RhAl(110) slab with one Ti atom substituted at the Rh site 2.3 Å below its Al/Rh-terminated surface / RPBE on rescaled rev-vdW-DF2 geometries (remark: the same calculation in rev-vdW-DF2 missed its lab check on pure metals) / ΔE_sub (Ti from Ti(s), Rh to Rh(s)) 1.50 eV / energy change on moving the impurity to this site from an equivalent site 4.3 Å below the surface -0.82 eV
single O-for-Pt substitution 4.0 Å under the terminating Si plane of PtSi(011), unit cell with b < a < c, O leaves the site during geometry optimization / RPBE on rescaled rev-vdW-DF2 geometries (remark: the same calculation in rev-vdW-DF2 missed its lab check on pure metals) / energy to replace one platinum atom with oxygen, using gaseous H2O minus H2 as the source and solid platinum as the sink 1.63 eV
Mo in place of one Si atom 0.4 Å below the Si-terminated NbSi2(10-12) surface / r2SCAN+rVV10 on rescaled rev-vdW-DF2 geometries (remark: the same calculation in rev-vdW-DF2 missed its lab check on pure metals) / ΔE_sub (Mo from Mo(s), Si to Si(s)) 2.22 eV / energy change on moving the impurity to this site from an equivalent site 4.1 Å below the surface -0.09 eV
Ti-doped Ir(100) (one substitutional dopant, site 3.8 Å below the surface) / RPBE on rescaled rev-vdW-DF2 geometries (remark: the same calculation in rev-vdW-DF2 missed its lab check on pure metals; the real surface reconstructs, unlike this one) / ΔE_sub (Ti from Ti(s), Ir to Ir(s)) -2.32 eV